Simulation summary

formula & space group & theory & remark & harmonic average of the effective mass of holes over crystal directions [m₀] \\
\hline
RbScZnBr4Cl2 & C2 & r²SCAN & doubtful & 3.359 \\